Computed values

Compound  Space group  Case  lab value  Theory  Remark  Result
CdCu2SiS4  #121  Tl-on-Cd substitution, sublattice concentration 1/5  undoped CdCu2SiS4 (orthorhombic, Pmn21): band gap = 2.45 eV  DFT-PBEsol  -  calculated largest gap near EF 0.925 eV; calculated energy separation between the highest filled and lowest empty states 0.000 eV
MoScO2  #166  -  -  DFT-PBEsol  -  density of states within about 0.2 eV of the Fermi energy 0.470 states/eV per atom; mean Fermi velocity ⟨vF⟩ 4.794 10⁵ m/s
Ag3Al5  Cm  (010) surface, 7.3 Å film  -  DFT-PBEsol  -  density of states within about 0.2 eV of the Fermi energy 0.393 states/eV per atom
ordered Hf2.5Ti2.5Ge3  #38  neutral vacancy on the Ge sublattice (site 3 of 4), 32-atom supercell  -  PBEsol+DMFT  -  max. long-lived d moment (PM state) 0.229 μB; max. instantaneous d moment 1.644 μB
Li2CuO2  C2/m  S substituting for O, 1 in 12  -  DFT-PBEsol  -  substitution energy E_sub 2.44 eV
GaAl4PAs4  Imm2  -  -  PET-MAD-S 1.6 (machine-learned potential)  -  elastic-constant Debye temperature TD 388.6 K
Ba4Sr4Ca5  P-1  neutral Ca-on-Ba antisite, 26-atom cell  -  r2SCAN+SOC  -  density of states within about 0.4 eV of the Fermi energy 1.343 states/eV per atom
(001) Zr2O surface  #58  9.6 Å thick  -  HSEsol  -  calculated energy gap 0.00 eV
Ga4PtRh  #123  Al-on-Ga substitution, sublattice concentration 1/16  -  DFT (LDA)  -  density of states within about 0.4 eV of the Fermi energy 0.447 states/eV per atom
Sr4Bi2Sb  I-42d  Si substituting for Sb, 1 in 4  -  DFT-r2SCAN  -  substitution energy E_sub 2.61 eV
PdPb2BaO4  #139  -  -  DFT-r2SCAN  -  crystal density 8.923 g/cm^3; average distance from each atom to its closest neighbor 2.266 Å; lattice parameter along the a axis 6.349 Å; unit cell dimension c 6.668 Å; mean bond length at the Ba site for 4-fold coordination 2.483 Å; mean bond length at the Pb site for 4-fold coordination 2.806 Å
BiPd6Zr  #123  Sb-on-Bi substitution, sublattice concentration 1/4  -  DFT-r2SCAN  -  substitution energy E_sub -0.58 eV
Zr2HfS4Se2  #164  neutral Zr antisite on the Hf site, 63-atom supercell  -  HSE06+D3(BJ)  -  calculated largest gap near EF 1.266 eV; calculated energy separation between the highest filled and lowest empty states 1.266 eV
AlPt2Cr  #123  neutral Al antisite on the Cr site, pure-element reservoirs, 32-atom supercell  -  r2SCAN+rVV10  -  formation enthalpy -1.39 eV
Sn6AuCo  #148  Ag-on-Au substitution, sublattice concentration 1/4  -  optB88-vdW  doubtful: it includes the strain energy of another functional's geometry  substitution energy E_sub 0.57 eV
Sr5CaZn4  P4/mmm  (101) surface, 11.3 Å film  -  r2SCAN+D3(BJ)-ATM  -  density of states within about 0.2 eV of the Fermi energy 0.870 states/eV per atom
GdAlO3  R-3c  neutral Gd-on-Al antisite, 40-atom cell  -  BEEF-vdW  -  cell spin magnetic moment 63 μB; largest local magnetic moment (spin contribution) 6.760 μB
In3Ag2Au3  #193  -  -  SOGGA  -  calculated energy gap 0.00 eV
In8Zn  -  (100) thin film, ≈10-Å-thick layer, film plane {110} in the underlying cubic frame  -  mTASK  -  electron work function 3.55 eV
Sn4Ge2S3Te3  #6  Sb-on-Te substitution (next to 6 Sn), sublattice concentration 1/6  -  DFT (LDA)  -  calculated energy separation between the highest filled and lowest empty states 0.000 eV
In3Se2S  P3m1  neutral In vacancy (site 1 of 6), 36-atom cell, from the pure elements  -  r2SCAN+D3(BJ)  -  formation enthalpy 3.25 eV
(10-11) Pt2B surface  #194  4.9 Å thick  -  DFT-HSE06  doubtful: it includes the strain energy of another functional's geometry  surface formation energy 1.09 J/m²
(11-20) KClF2 surface  #166  6.5 Å thick  -  DFT-r2SCAN  -  surface formation energy 0.19 J/m²
Al3Ir2Mn  #123  Ge-on-Al substitution (8-fold site), sublattice concentration 1/12  -  DFT-r2SCAN  -  lattice parameter along the a axis 2.905 Å; unit cell dimension c 9.686 Å; mean dopant–neighbour distance over the 8 closest atoms 2.577 Å; volume change per atom 0.660 %
(100) TaAsTe surface  #71  3.6 Å thick  -  vdW-DF-C09  -  density of states within about 0.2 eV of the Fermi energy 0.800 states/eV per atom
(110) ordered LaGa0.8Al0.2 surface  #123  10.5 Å thick  -  DFT-PBEsol  -  density of states within about 0.2 eV of the Fermi energy 0.708 states/eV per atom
Fe5Cr3Mn3Si5  #160  -  -  DFT-PBEsol  doubtful: the average over energy may be far from the value at the Fermi level itself, and can even change the other way  density of states within about 0.4 eV of the Fermi energy 0.785 states/eV per atom
NiCu7  P2/m  neutral Cu vacancy (site 2 of 5), 32-atom cell  -  DFT-r2SCAN  -  mean outward displacement of first-shell atoms from the defect site -0.025 Å; largest host-atom relaxation distance 0.040 Å
IrAsTe  P213  (001) surface, 12.3 Å film  -  HISS  -  calculated energy gap 1.08 eV
Cu4Au8Ba  #12  In-on-Au substitution (14-fold site), sublattice concentration 1/16  -  DFT-PBEsol  -  density of states within about 0.4 eV of the Fermi energy 0.289 states/eV per atom
WPt4  I4/m  (110) surface, 8.8 Å film  -  DFT-r2SCAN  -  density of states within about 0.2 eV of the Fermi energy 0.795 states/eV per atom
Sr2ZnWO6  I4/m  (100) surface, 11.1 Å film  -  DFT-r2SCAN  -  surface formation energy 1.21 J/m²